Hf0.5Zr0.5O2 in the tetragonal P42/nmc phase with 12.5% lanthanum and 12.5% niobium substitution on the cation sublattice, stress-free, one quasi-random Hf12Zr12La4Nb4O64 cell / PBEsol (remark: not checked against measurements; the tetragonal cell is distorted, and is tetragonal only on average) / direction-averaged optical permittivity 5.46
Mo-doped monoclinic ZrO2 (P21/c) with 6.25% of cation sites doped and charge-compensating cation vacancies on 3.12% of cation sites, stress-free, one quasi-random Zr29Mo2O64 cell / LDA (remark: not checked against measurements) / direction-averaged optical permittivity 5.52